Computed values

compound & symmetry & case & functional & computed direct gap E$_g$,dir [eV] \\
\hline
HfSSe & #156 & - & DFT-PBE & 1.565 \\
HgZn5Te6 & Cm & (010) surface, 6.5 Å film & HSE06@PBE & 2.347 \\